Calculated properties

GeBi2Te4 (R3m) was studied in r2SCAN+rVV10 (remark: doubtful: it includes the strain energy of another functional's geometry), where its ΔH_f equals -0.2 eV atom⁻¹. Measurements on GeBi2Te4 (R-3m) find a formation enthalpy of -149.8 kJ/mol (298 K, EMF). Within r2SCAN+D3(BJ), BiSbS2Br2 (Pmn21) (remark: doubtful: it includes the strain energy of another functional's geometry) is found to have a ΔH_f of -0.7 eV atom⁻¹.